Compound, Symmetry, Case, Method, ΔE (LDA) relative to the lower-lying structure reported for this attempt [meV/atom]
MgPt, "P2_13, #198", compare: structure, LDA against the same structure, 166
CsCl-type CaPd, -, compare: structure, LDA against the same structure, -2